Computed values

| crystal | symmetry | system | theory | calculated band-gap energy [eV] | experiment |
|---|---|---|---|---|---|
| Fe-Al compound FeAl2 | Fddd, #70 | - | B3PW91 | 1.21 | - |
| GeS2 | I-42d | +2.4% biaxial strain in the (110) plane | DFT-PBEsol | 2.42 | unstrained GeS2 (amorphous): optical gap 3.15 eV |